At the optB88-vdW//rev-vdW-DF2 level, the reaction RuO(OH)* → RuO2* + H* on Ru(10-15) (remark: this method puts whole depositions too far uphill) shows a reaction energy for separately adsorbed reactants and products of -0.27 eV.